Simulation summary

At the r2SCAN level, KBa₂Al₂F₁₁ (No. 139) shows a mean electron mass of 0.61 m_e. At the r2SCAN level, MgNiIr (No. 74) shows an elastic constant (C44) of 90.2 GPa, an elastic constant (C55) of 110 GPa and an elastic constant (C66) of 61.0 GPa. According to r2SCAN+U, BaTm₂NiO₅ (No. 62) (remark: 4f levels left out; 4f moments left out) has a gap slope with pressure of -12.9 meV/GPa, a calculated gap slope with log volume of 1.92 eV, a calculated least direct gap slope with log volume of 1.92 eV, a log moment slope with log volume of 0.03 and a hydrostatic bulk modulus of 149 GPa. According to r2SCAN, La₃Zn₄Ge₂ (No. 12) has a mean Bader basin volume (La) of 23.7 Å³, a mean Bader basin volume (Zn) of 20.6 Å³ and a mean Bader basin volume (Ge) of 27.9 Å³.